First-principles data

La9Co2Pb3 (P-3m1)
functional: DFT (r2SCAN)
hyperbolic bandwidth: 0.00 eV
metric chroma (C*): 7
L* value: 74.9
CIE a*: 5
b* (yellowness/blueness): -5
lowest principal plasma energy: 2.17 eV